Compound  Symmetry  Theory  Result
SnCuSb2  I-42d, #122  r²SCAN+rVV10  nearest neighbours (Cu–Sb) 2.51 Å; nearest neighbours (Sn–Sb) 2.83 Å
SnIrNiLaP  P4/nmm, #129  r2SCAN meta-GGA  nearest neighbours (Ni–P) 2.21 Å; nearest neighbours (Ir–P) 2.48 Å; nearest neighbours (Ni–Sn) 2.66 Å; nearest neighbours (La–Ni) 3.12 Å
AgK2RbO  P4/mmm, #123  r²SCAN+rVV10  nearest neighbours (K–O) 2.62 Å; nearest neighbours (Rb–O) 2.77 Å; nearest neighbours (Rb–Ag) 3.71 Å
Ba3ZnNp2O9  P-3m1  r2SCAN meta-GGA  nearest neighbours (Np–O) 2.08 Å; nearest neighbours (Zn–O) 2.13 Å; nearest neighbours (Ba–O) 2.93 Å